| Compound | Space group | Case | Theory | Calculated band gap [eV] |
|---|---|---|---|---|
| monoclinic InFeGaF6 (indium iron gallium fluoride) | C2, #5 | spins 90° spiral | DFT-PBEsol | 0.19 |